DFT results

| crystal | method | C-H distance in the transition state (breaking bond) [Å] | magnitude of the transition state's imaginary frequency (rigid slab) [cm-1] | net Bader charge on the adsorbate in the transition state [e] | zero-point correction to the forward barrier [eV] |
|---|---|---|---|---|---|
| the reaction CH2NC(CH3)NC* → CHNC(CH3)NC* + H* on Ru(0001) | rev-vdW-DF2 | 1.59 | 808 | -0.90 | -0.15 |